Calculated properties

Task: estimate the r2SCAN result for perovskite Ti₃AlN (uniaxial strain ε = +1.2% along [001]).
Answer: uniaxial stress, positive in tension -0.765 GPa

Task: estimate the HISS result for PbHg₃S₄ (lead mercury sulfide) in P4̄3m.
Answer: electron effective mass 0.39 m_e

Task: estimate the PBEsol+D3(BJ)-ATM+SOC result for Cs2PoBr6 in Fm-3m.
Answer: theoretical smallest direct gap 1.638 eV

Task: estimate the LDA result for LiTiCoSn in F-43m.
Answer: theoretical smallest direct gap 1.524 eV

Task: estimate the PBEsol result for BaNi2Sb2 in I4/mmm.
Answer: density 7.534 g/cm³, mean distance to the nearest neighbour 2.721 Å, lattice constant a 4.476 Å, lattice constant c 10.96 Å and mean distance from the Ba site to its 18 nearest neighbours 3.579 Å

Q: What does SOGGA11 give for V2Fe in P-3m1?
A: The volume is 12.9 Å³/atom.

Q: What does HSE06 give for ordered TlBr₀.₈I₀.₂ in C2/m (remark: doubtful)?
A: The hole mass (harmonic mean over directions) is 0.408 m_e.

Q: What does HSE06 give for tantalum phosphide in I4₁md?
A: The formation energy is -1.10 eV/atom.